First-principles data

| compound | symmetry | system | theory | remark | result |
|---|---|---|---|---|---|
| CsIF6 | R-3 | S substituting for F, 1 in 18 | DFT-LDA | - | net spin moment of the cell 1 μB; largest spin moment on one atom 0.300 μB |
| lithium chromate | #148 | F at the O position (F_O) (site 3 of 4), substitution level 1/24 | r2SCAN meta-GGA | - | net spin moment of the cell 1 μB; largest spin moment on one atom 0.791 μB |
| NaBa3Ru2O9 | P63/mmc | Ir substituting for Ru, 1 in 4 | r2SCAN+rVV10 | not the ground state; doubtful | net spin moment of the cell 5 μB; largest spin moment on one atom 1.495 μB |
| Hf2ZrTiS8 | P3m1 | neutral S vacancy (site 8 of 8), 36-atom cell | r2SCAN+D3(BJ) | doubtful: the moment doesn't fit the electron count, so bands are partly filled on this k-mesh | net spin moment of the cell 1.583 μB; largest spin moment on one atom 0.188 μB |
| α-AgGaO2 | R-3m | Ti substituting for Ag, 1 in 7 | r2SCAN meta-GGA | doubtful: the moment doesn't fit the electron count, so bands are partly filled on this k-mesh | net spin moment of the cell 2.554 μB; largest spin moment on one atom 1.469 μB |
| MnPdNiAu | #119 | Ag at the Ni position (Ag_Ni), substitution level 1/8 | vdW-DF2 | doubtful | net spin moment of the cell 0.333 μB |
| lead cobalt tungstate | #12 | Fe at the Co position (Fe_Co), substitution level 1/4 | r2SCAN+rVV10 | not the ground state | net spin moment of the cell 13 μB; largest spin moment on one atom 3.707 μB |
| wolframite indium tantalate | #13 | Zn at the In position (Zn_In), 25% Zn doping | r2SCAN meta-GGA | - | net spin moment of the cell 1 μB; largest spin moment on one atom 0.123 μB |
| SrH4N2 | #70 | Rb at the Sr position (Rb_Sr), substitution level 1/4 | r2SCAN meta-GGA | doubtful | net spin moment of the cell 1 μB |
| β-gallium(III) nitride | - | Br at the N position (Br_N), substitution level 1/16 | WC | doubtful: the moment doesn't fit the electron count, so bands are partly filled on this k-mesh | net spin moment of the cell 0.518 μB; largest spin moment on one atom 0.016 μB |
| cubic inverse perovskite Ca3GeO | - | Si at the O position (Si_O), substitution level 1/8 | DFT (PBEsol) | doubtful: the moment doesn't fit the electron count, so bands are partly filled on this k-mesh | net spin moment of the cell 0.994 μB; largest spin moment on one atom 0.225 μB |
| tungsten(VI) oxide | #113 | Sn at the W position (Sn_W), substitution level 1/8 | DSH | doubtful | net spin moment of the cell 2 μB |